Calculated properties

We ran DFT (r2SCAN) on Mn_Nb (12-fold site) in Be2Nb3 in P4/mbm, No. 127 (1 out of 18) and found that its density of electronic states g(E) within roughly 0.4 eV on either side of the Fermi level is 0.810 states/eV per atom.
We ran hybrid DFT (HSE06) on Ba_Sr in SrNiCuGa in R3m, No. 160 (1 out of 8) and found that its density of electronic states g(E) within roughly 0.4 eV on either side of the Fermi level is 0.414 states/eV per atom.
When Zr_Ti in TiPt7 in C2/m, No. 12 (1 out of 4) is calculated with DFT (r2SCAN), the density of electronic states g(E) within roughly 0.4 eV on either side of the Fermi level is 0.787 states/eV per atom.
We ran BLYP on ordered Ba0.5Sr0.25Ca0.25 in P4mm, No. 99 and found that its density of electronic states g(E) within roughly 0.4 eV on either side of the Fermi level is 1.167 states/eV per atom.
When ZrPS in C2/m, No. 12 is calculated with DFT (PBEsol), the density of electronic states g(E) within roughly 0.4 eV on either side of the Fermi level is 0.182 states/eV per atom.
When TiAl7 in P2/m is calculated with DFT (PBEsol), the density of electronic states g(E) within roughly 0.4 eV on either side of the Fermi level is 0.486 states/eV per atom.
When Pb_Ag in ScAg4 in I4/m, No. 87 (doped with 25% lead) is calculated with DFT (PBEsol) (remark: doubtful: the average over energy may be far from the value at the Fermi level itself, and can even change the other way), the density of electronic states g(E) within roughly 0.4 eV on either side of the Fermi level is 0.444 states/eV per atom.
We ran DFT-LDA on a vanadium-on-manganese substitution in Mn2B in I4/mcm, No. 140 (1 out of 16) and found that its density of electronic states g(E) within roughly 0.4 eV on either side of the Fermi level is 0.949 states/eV per atom.
We ran DFT (PBEsol) on Sc2NbZn in P4/mmm and found that its density of electronic states g(E) within roughly 0.4 eV on either side of the Fermi level is 0.917 states/eV per atom.
When Na_Ru in rutile RuO2 (1 out of 8) is calculated with LAK, the density of electronic states g(E) within roughly 0.4 eV on either side of the Fermi level is 0.528 states/eV per atom.
When Sn_Si in V6RhSi in Pm-3, No. 200 (1 out of 4) is calculated with DFT (r2SCAN), the density of electronic states g(E) within roughly 0.4 eV on either side of the Fermi level is 1.048 states/eV per atom.
When V_Ti[0] (site 3 of 3) in ordered Zr0.25Ti0.75Fe in P4/mmm, No. 123 (32-atom supercell) is calculated with r2SCAN+rVV10 (remark: doubtful), the density of electronic states g(E) within roughly 0.4 eV on either side of the Fermi level is 0.445 states/eV per atom.
We ran r2SCAN+rVV10 on Mn_Ir in TiIrCoAl in F-43m, No. 216 (1 out of 8) (remark: doubtful) and found that its density of electronic states g(E) within roughly 0.4 eV on either side of the Fermi level is 0.285 states/eV per atom, its spin polarization near the Fermi level is 88.55 %, its total spin moment ms of the cell is 6 μB and its largest atomic spin magnetic moment is 1.240 μB.
We ran DFT-LDA on Ti3NbSi2 in Fmm2, No. 42 and found that its density of electronic states g(E) within roughly 0.4 eV on either side of the Fermi level is 0.628 states/eV per atom.
When Ta substituting for Nb (site 3 of 4) in Nb4V3C2N5 in Imm2 (12.5% Ta) is calculated with BEEF-vdW (remark: doubtful), the density of electronic states g(E) within roughly 0.4 eV on either side of the Fermi level is 0.564 states/eV per atom, the spin polarization near the Fermi level is 9.62 %, the total spin moment ms of the cell is 2.56 μB and the largest atomic spin magnetic moment is 1.258 μB.
We ran optPBE-vdW on Bi substituting for Hf (next to 6 Se) in Hf2SnSe4Te2 in P3m1 (1 in 8) and found that its density of electronic states g(E) within roughly 0.4 eV on either side of the Fermi level is 0.313 states/eV per atom.
We ran hybrid DFT (HSE06) on ordered Zr0.5Ti0.5B2 in P6/mmm, No. 191 and found that its density of electronic states g(E) within roughly 0.4 eV on either side of the Fermi level is 0.106 states/eV per atom.
We ran DFT (r2SCAN) on P substituting for C (site 5 of 5) in Si6C5Ge in Pm (20% P) and found that its density of electronic states g(E) within roughly 0.4 eV on either side of the Fermi level is 0.127 states/eV per atom.
When a vanadium-on-tin substitution in NbSnS2Se2 in P-3m1, No. 164 (1 out of 4) is calculated with optB88-vdW, the density of electronic states g(E) within roughly 0.4 eV on either side of the Fermi level is 0.465 states/eV per atom and the largest atomic spin magnetic moment is 1.486 μB.
When Hf4CrN3 in P6_3/mmc, No. 194 is calculated with rMGGAC, the density of electronic states g(E) within roughly 0.4 eV on either side of the Fermi level is 0.376 states/eV per atom, the spin polarization near the Fermi level is 24.84 % and the largest atomic spin magnetic moment is 3.121 μB.
We ran DFT (PBEsol) on Rh_Au[0] (4-fold site) in Ca2RhAu3Ga4 in P-4m2, No. 115 (30-atom supercell) and found that its density of electronic states g(E) within roughly 0.4 eV on either side of the Fermi level is 0.384 states/eV per atom.
When Y_i[0] in Y4Sb3S in Cmmm, No. 65 (32-atom supercell) is calculated with DFT (PBEsol), the density of electronic states g(E) within roughly 0.4 eV on either side of the Fermi level is 0.393 states/eV per atom.
We ran DFT (PBEsol) on Cd_Co in Y2CoNiB2N2 in P-4m2, No. 115 (1 out of 4) and found that its density of electronic states g(E) within roughly 0.4 eV on either side of the Fermi level is 0.365 states/eV per atom.
We ran rev-vdW-DF2 on CrSnO2 in P63/mmc (remark: doubtful) and found that its density of electronic states g(E) within roughly 0.4 eV on either side of the Fermi level is 0.180 states/eV per atom.